cubic Sr2FeHfO6 [Fm-3m]; r²SCAN+U; Sr-site Vzz 0.00 ×10²¹ V/m²; O-site Vzz 6.04 ×10²¹ V/m²; η of the EFG at O 0.01; absolute value of eQV_zz/h at the oxygen nucleus 3.74 MHz; highest zero-field quadrupole resonance frequency of the O nuclei 1.12 MHz
tetragonal Sc3Ag2 [I4/mmm]; r2SCAN; DOS(EF) 0.72 per eV per atom
MgNi4Zn5 [P4/mmm]; r2SCAN; E_f -0.2 eV/atom
cubic TiCoNiAl [F-43m]; r2SCAN; magnetic moment per atom 0.5 μB/atom